Calculated properties

formula & symmetry & theory & bulk modulus K [GPa] & measured \\
\hline
ZnV3 & Pm-3n & r2SCAN meta-GGA & 133 & - \\
Mo2Hf & P6_3/mmc & r2SCAN meta-GGA & 205 & - \\
Ag2GaBO4 & I-4 & r2SCAN meta-GGA & 153 & - \\
Tl2VF6 & I4/mmm & r2SCAN meta-GGA & 24 & - \\
Li2PbF6 & P-31m & r2SCAN meta-GGA & 63 & - \\
ferrous molybdate (FeMoO4) & P-1 & r2SCAN meta-GGA & 91 & - \\
BeLi2Cl4 & Pnma & r2SCAN meta-GGA & 26 & - \\
Ti5CO2N2 & R-3m & r2SCAN meta-GGA & 253 & - \\
AlIn2As3 & Cc & r2SCAN meta-GGA & 63 & - \\
YNiH3 & Cmcm & r2SCAN meta-GGA & 105 & - \\
copper(II) hexafluorotitanate (CuTiF6) & P-1 & r2SCAN+U+rVV10 & 34 & - \\
Hf2Ag3F14 & P-1 & r2SCAN meta-GGA & 38 & - \\
Fe4Li8O11 & P1 & r2SCAN+U & 99 & - \\
scheelite-type lead(II) molybdate & - & r2SCAN meta-GGA & 76 & bulk modulus = 64 GPa (scheelite, 298 K, isothermal, K' fixed at 4, high-pressure X-ray diffraction) \\
Os3ReSc2 & P6_3/mmc & r2SCAN meta-GGA & 249 & - \\
HfV2O6 & C2/m & r2SCAN+U & 77 & - \\